r2SCAN+rVV10 run on Pt/Mo(110), single adatom at a close-packed step (remark: the slab's magnetism may be an artefact) finished: shortest distance to an Mo atom at the bottom of the step = 2.54 Å, AIM atomic charge at the step's foot = -0.97 e, absolute Hirshfeld spin magnetic moment at the base of the step = 0.00 μB